* orthorhombic potassium cuprate(III) [Cmcm]: r²SCAN shear modulus of elasticity 19 GPa, Young's modulus E 50 GPa
* PaZn3 [P63/mmc]: r²SCAN magnetic moment 0.00 μB per atom
* tetragonal Na2BaSiS4 [I-42m]: diffusion Monte Carlo on cohesion (with LDA's fixed nodes) diffusion Monte Carlo cohesive energy 4.14 eV atom⁻¹
* trigonal GaSiO3 [P-31m], (10-11) surface plane: r2SCAN+rVV10 ionization potential 7.22 eV
* tetragonal RaMn2Sb2 [I4/mmm]: the RPA on the volume (on r2SCAN's orbitals) V_RPA 28.92 Å3/atom
* hexagonal Ti3Se4 [P63/m]: r²SCAN maximum magnetic moment on an individual atom 0.60 μ_B, saturation magnetic polarisation Js 0.00 T, Fermi-level spin polarization magnitude 9 %, energetic preference for ferromagnetism over the lowest-lying alternative ordering -4 meV per magnetic atom
* beta-BBO: r²SCAN shear modulus of elasticity 12 GPa, Young's modulus E 33 GPa; vs observed: shear modulus = 11 GPa (β), Young's modulus = 30 GPa (β)
* Nb3Mn7FeIn [P3m1], (10-10) surface: r²SCAN surface formation energy 1.98 J m-2